First-principles data

ScNi5P2 (scandium nickel phosphide) in Immm / r²SCAN / number of electrons in occupied 3d states per Sc atom 1.9 / mean energy of the filled scandium 3d states measured from the Fermi level -2.69 eV / number of electrons in occupied 3d states per Ni atom 8.8 / mean energy of the filled nickel 3d states measured from the Fermi level -2.39 eV / number of electrons in occupied 3p states per P atom 3.9 / mean energy of the filled phosphorus 3p states measured from the Fermi level -5.64 eV
intermetallic Y6Ag5Sn in Immm / r²SCAN / number of electrons in occupied 5p states per Sn atom 3.3 / mean energy of the filled tin 5p states measured from the Fermi level -2.39 eV
GaAg3Br2F6 in C2/m / r²SCAN / number of electrons in occupied 4p states per Br atom 5.2 / mean energy of the filled bromine 4p states measured from the Fermi level -2.59 eV / number of electrons in occupied 2p states per F atom 5.6 / mean energy of the filled fluorine 2p states measured from the Fermi level -3.24 eV
Pb2FeIrO8 (lead iron iridium oxide) in Cmmm / r²SCAN / number of electrons in occupied 5d states per Ir atom 6.3 / mean energy of the filled iridium 5d states measured from the Fermi level -4.34 eV / number of electrons in occupied 2p states per O atom 4.9 / mean energy of the filled oxygen 2p states measured from the Fermi level -3.69 eV
intermetallic CuZnGa in Pnma / r²SCAN / number of electrons in occupied 3d states per Cu atom 9.7 / mean energy of the filled copper 3d states measured from the Fermi level -3.76 eV / number of electrons in occupied 3d states per Zn atom 10 / mean energy of the filled zinc 3d states measured from the Fermi level -7.65 eV / number of electrons in occupied 4s states per Ga atom 1.5 / mean energy of the filled gallium 4s states measured from the Fermi level -6.53 eV
KNaAgP in P21/m / r²SCAN+rVV10 / number of electrons in occupied 3p states per K atom 6.0 / DOS-weighted average of E − E_VBM over occupied K 3p states -14.43 eV / number of electrons in occupied 4d states per Ag atom 9.8 / DOS-weighted average of E − E_VBM over occupied Ag 4d states -4.35 eV / number of electrons in occupied 3p states per P atom 4.5 / DOS-weighted average of E − E_VBM over occupied P 3p states -1.32 eV
CsTlGa2Cl8 (cesium thallium gallium chloride) in R-3 / r²SCAN+rVV10 / number of electrons in occupied 5p states per Cs atom 6.0 / DOS-weighted average of E − E_VBM over occupied Cs 5p states -5.95 eV / number of electrons in occupied 6s states per Tl atom 2.0 / DOS-weighted average of E − E_VBM over occupied Tl 6s states -2.45 eV / number of electrons in occupied 6p states per Tl atom 0.6 / number of electrons in occupied 4s states per Ga atom 0.9
intermetallic Pt2HfGa in Fm-3m / r²SCAN / number of electrons in occupied 4p states per Ga atom 2.4 / mean energy of the filled gallium 4p states measured from the Fermi level -4.34 eV
Ba2CeUS6 (barium cerium uranium sulfide) in P21/c / r²SCAN+rVV10 / number of electrons in occupied 5p states per Ba atom 6.0 / DOS-weighted average of E − E_VBM over occupied Ba 5p states -13.49 eV / number of electrons in occupied 5d states per Ce atom 1.9 / number of electrons in occupied 4f states per Ce atom 1.2 / DOS-weighted average of E − E_VBM over occupied Ce 4f states -0.42 eV / number of electrons in occupied 6d states per U atom 2.7
AcGaWO6 (actinium gallium tungsten oxide) in P312 / r²SCAN / number of electrons in occupied 5f states per Ac atom 0.4 / DOS-weighted average of E − E_VBM over occupied Ac 5f states -2.04 eV / number of electrons in occupied 5d states per W atom 3.0 / DOS-weighted average of E − E_VBM over occupied W 5d states -4.05 eV / number of electrons in occupied 2p states per O atom 4.8 / DOS-weighted average of E − E_VBM over occupied O 2p states -2.07 eV
CsTlPb in Cm / r²SCAN / number of electrons in occupied 5p states per Cs atom 5.9 / mean energy of the filled cesium 5p states measured from the Fermi level -10.28 eV / number of electrons in occupied 6s states per Tl atom 1.6 / mean energy of the filled thallium 6s states measured from the Fermi level -5.89 eV / number of electrons in occupied 6p states per Tl atom 1.7 / mean energy of the filled thallium 6p states measured from the Fermi level -2.31 eV
Y4Mg3Fe in P4/mmm / r²SCAN / number of electrons in occupied 4d states per Y atom 2.4 / mean energy of the filled yttrium 4d states measured from the Fermi level -1.22 eV / number of electrons in occupied 3d states per Fe atom 6.6 / mean energy of the filled iron 3d states measured from the Fermi level -2.66 eV
intermetallic Zr3Pt3ZnAl2 in Amm2 / r²SCAN / number of electrons in occupied 3p states per Al atom 2.4 / mean energy of the filled aluminum 3p states measured from the Fermi level -3.26 eV
PuO3 in Pm-3m / r²SCAN+U / number of electrons in occupied 6d states per Pu atom 1.4 / DOS-weighted average of E − E_VBM over occupied Pu 6d states -3.75 eV / number of electrons in occupied 5f states per Pu atom 4.6 / DOS-weighted average of E − E_VBM over occupied Pu 5f states -2.46 eV / number of electrons in occupied 2p states per O atom 4.4 / DOS-weighted average of E − E_VBM over occupied O 2p states -2.82 eV
Ga2Rb2Sb2O7 in P-3m1 / r²SCAN / number of electrons in occupied 5s states per Sb atom 1.4 / DOS-weighted average of E − E_VBM over occupied Sb 5s states -5.68 eV / number of electrons in occupied 5p states per Sb atom 1.6 / DOS-weighted average of E − E_VBM over occupied Sb 5p states -2.65 eV / number of electrons in occupied 2p states per O atom 5.0 / DOS-weighted average of E − E_VBM over occupied O 2p states -1.97 eV
C2H12MoN6O4 in P21/m / r²SCAN+rVV10 / number of electrons in occupied 2p states per N atom 4.2 / DOS-weighted average of E − E_VBM over occupied N 2p states -4.74 eV / number of electrons in occupied 1s states per H atom 0.5 / DOS-weighted average of E − E_VBM over occupied H 1s states -7.08 eV